DFT results

We ran MS0 on orthorhombic AgBC₄P₂N₂ in Cmm2 (remark: doubtful: the cell and its end members may not have kept one structure) and found that its enthalpy of mixing ΔH_mix from the P4̄3m end members AgBC₄N₄ and AgBC₄P₄ is -31.82 meV atom⁻¹.

We ran GGA-PBEsol on TaRh2Zn in Fm-3m and found that its average volume per atom is 14.4 Å^3/atom.